DFT results

compound, space group, system, functional, remark, smallest iridium–iridium separation at maximum stress between atoms that were neighbours at zero strain [Å], largest separation of initially neighboring iridium atoms at the highest stress reached [Å]
cubic Ir, #225, "stretched along [210], otherwise unconstrained", r2SCAN meta-GGA, past the first instability in r2SCAN, 2.69, 2.97